A free-standing 0.43 nm diameter [111] nanowire of Rh (Fm-3m) (7 atoms per repeat, 300 K, current along the wire) was studied in RPBE on rescaled r2SCAN geometries (remark: not checked against measurements; functionals differ widely on its moments; another spin state competes), where its ballistic conductance for a Fermi level shift of -0.2 eV equals 1.56 G₀, its ballistic conductance for a Fermi level shift of -0.1 eV equals 2.35 G₀, its ballistic conductance for a Fermi level shift of +0.1 eV equals 2.24 G₀ and its ballistic conductance for a Fermi level shift of +0.2 eV equals 2.48 G₀. Within r2SCAN on HSE06 geometries, a missing oxygen atom (VO) in ZrHfO4 (Pc, monoclinic) (polar orthorhombic phase, Hf and Zr in alternate (001) planes, charge +1, spin 1/2, on the O site with 1 Hf and 2 Zr at a mean 2.11 Å, about C1 symmetry, nucleus: O with 2 Zr at 2.14 to 2.15 Å and 2 Hf at 2.14 to 2.29 Å, 2.15 Å from the atom with the most spin) is found to have a nuclear quadrupole coupling constant of ¹⁷O of -1.21 MHz and a spin-up minus spin-down electron count in the atom's Voronoi cell of 0.015 electrons.